r2SCAN meta-GGA run on TiSi₂ (titanium disilicide) in Cmcm, Sᵢ migration, S displacing Si from its site, rate-limiting saddle for in-plane diffusion in (010), 3 Si and 1 Ti neighbours, host Si pushed off ideal sites (remark: rough, from a coarse k-mesh) finished: V_rel = 27.3 Å3
LAK on r²SCAN geometries run on In-Ga-O in the amorphous phase (In:Ga at. ratio 1:2), O atom (bonded to 1 In and 2 Ga; 2.69 Å from the defect) at interstitial H (charge -1; as H on metal; nearest metals Ga at 1.5 Å, Ga at 1.9 Å, Ga at 2.8 Å, In at 3.0 Å and Ga at 3.1 Å) (remark: such values missed their lab check; a learned potential made the glass; usually not the lowest form at this charge) finished: oxygen-17 quadrupolar coupling C_Q = 4.89 MHz
HISS run on vacant O site near the boundary between non-crystalline Hf₀.₅Zr₀.₅O₂ and non-crystalline SiO₂, 1.2 Å into the amorphous Hf0.5Zr0.5O2 from interface 1, total charge 0, reaction: the O vacancy + H2 → 2 H on its cations (remark: one path at one site in one model; may include a change elsewhere in the stack; not checked against measurements) finished: transition-state energy relative to the isolated neutral site and gas-phase H₂ = 0.79 eV, FS energy referenced to the separated reactants, neutral site and gas-phase H₂ = -1.38 eV
r2SCAN meta-GGA run on monoclinic hafnium oxide in P2₁/c, Feᵢ defect, minimum-energy configuration at every charge state (remark: the supercell may bias an open shell's anisotropy; not checked against measurements) finished: sensitivity of the defect formation energy to biaxial tensile strain in the (001) plane, charge state +1, electron chemical potential at the VBM = -104 meV/%, strain derivative of the defect formation energy under uniaxial tension along [100], charge state +1, Fermi level at the VBM = -37 meV/%
harmonic transition-state theory on optB88-vdW//rev-vdW-DF2 run on transfer of one phosphorus atom from adsorbed MoP(PF₃)₄ to the Mo/N-terminated β-Mo₂N(001) surface to leave adsorbed Mo(PF₃)₄ (remark: the same calculation in rev-vdW-DF2 missed its lab check on barriers; a pose with a barely broken bond is lower; only an estimate, as no saddle converged) finished: log10 of the forward rate constant in s⁻¹ at 200 °C = 11.8, log10 of the forward rate constant in s⁻¹ at 300 °C = 11.9, log10 of the forward rate constant in s⁻¹ at 400 °C = 12.0
r2SCAN meta-GGA run on FeAl (iron monoaluminide) in Pm3̄m, tensile axis ∥ [110], all other σij = 0 (remark: a lower, probably false magnetic state was set aside; run without spin, though a magnetic state lies lower at the highest stress; past the first instability in r2SCAN) finished: lateral strain ε_lat parallel to [001] at 7.5% axial extension = -3.1 %, lateral strain ε_lat parallel to [001] at 10% axial extension = -3.7 %, lateral strain ε_lat parallel to [001] at 12.5% axial extension = -4.1 %, lateral strain ε_lat parallel to [001] at 15% axial extension = -4.4 %, lateral strain ε_lat parallel to [001] at 17.5% axial extension = -4.8 %, lateral strain ε_lat parallel to [001] at 20% axial extension = -5.0 %
HSE06-D3(BJ)//r²SCAN+rVV10 run on (100) surface of Si₀.₅Ge₀.₅ in the 2×1 reconstruction with one H at each end of every dimer, etch step (*Ge)(*Si)Ge(OH)2 + H2O(g) → (*Ge)Ge(OH)3 + *SiH (H2O breaking the Ge-Si back bond; once the site has reacted with 1 H2O), reactive Ge, pre-reaction bond lengths O 1.79, O 1.80, Si 2.40, Ge 2.44 Å, 2.40 Å bond broken, 1.22 nm² supercell (remark: not checked against measurements; one random arrangement of the alloy) finished: E_ads of the reactant (negative if bound) = -0.47 eV, reaction energy from separated reactants to product = 0.14 eV
HSE06 hybrid DFT run on hexagonal lanthanum oxide, Sr_La–V_O, charge 0, spin 1/2, on the O site with 6 La at a mean 2.73 Å, about Cs symmetry, nucleus: La with 6 O at 2.30 to 2.72 Å, with the most spin (remark: the isotropic part lacks core polarization) finished: A_iso(¹³⁹La) = 141 MHz, b(¹³⁹La) (A∥ = a_iso + 2b) = 23.1 MHz